Calculated properties

formula; symmetry; system; method; remark; result
rhombohedral ordered Al0.5Ga0.5; R-3m; -1.5% in-plane biaxial strain, (0001)-oriented (pseudocubic {111}); MS-PBEl; doubtful; near-Fermi-level density of states (DOS, window half-width ≈ 0.4 eV) 0.374 states/eV per atom
orthorhombic CuSiO3; Pmma; Ti atom occupying a Cu lattice site, on 1 of 6 sublattice sites; PBEsol+DMFT; not the ground state; "largest long-lived d-shell local moment in the paramagnetic state 0.914 μ_B; maximum equal-time d-shell moment 0.970 μ_B"
orthorhombic Ca2Al2O5; Fmmm; Zn atom occupying an Al lattice site (4-fold site), on 1 of 8 sublattice sites; DFT (PBEsol); -; ΔE_sub 5.41 eV
CdAlAsSe; R3m; (11-20) surface, 8.2 Å film; PBEsol+D3(BJ); doubtful: it includes the strain energy of another functional's geometry; E_surf 0.75 J m⁻²
tetragonal La2Rh4AlGe3; P-4m2; neutral Rh-site vacancy (site 3 of 3), 30-atom supercell, referenced to the pure elements; r2SCAN meta-GGA; -; formation energy 1.73 eV
(010) monoclinic AgOF surface; C2/m; 9.6 Å thin film; HSE06 hybrid DFT; -; calculated energy gap 0.73 eV
CaPt3P; I4mm; -; rev-vdW-DF2; doubtful: it includes the strain energy of another functional's geometry; heat of formation -0.84 eV per atom
hexagonal HfFePd6; P63/mmc; -; DFT (PBEsol); -; "near-Fermi-level density of states (DOS, window half-width ≈ 0.4 eV) 0.610 states/eV per atom; spin polarization near EF -28.06 %; largest local magnetic moment (spin contribution) 3.393 μ_B"
Ag2Sn3Se8; C2/m; (100) surface, 12.5 Å film; N12; -; calculated energy gap 0.00 eV
tetragonal YHfPt6; P4/mmm; neutral Y-site vacancy, cell size N_atoms = 32; r2SCAN meta-GGA; -; near-Fermi-level density of states (DOS, window half-width ≈ 0.4 eV) 0.621 states/eV per atom
tetragonal Mn3CoNi4Al8; I4/mmm; -; DFT (PBEsol); -; calculated energy gap 0.00 eV
Pt4Pd4Zn; I4/mmm; (110) surface, 11.6 Å film; r2SCAN meta-GGA; -; E_surf 1.76 J m⁻²